DFT results

Compound; Symmetry; Case; Method; Result
alpha-Li2O; -; phosphorus replacing oxygen, site fraction 1/16; r2SCAN meta-GGA; "cell length a 4.670 Å; average of the 8 shortest interatomic distances from the doping site 2.275 Å"
orthorhombic RbVSe2; Fddd, #70; -; DFT (PBEsol); "cell length a 5.696 Å; b-axis lattice constant 13.46 Å; lattice constant c 24.39 Å"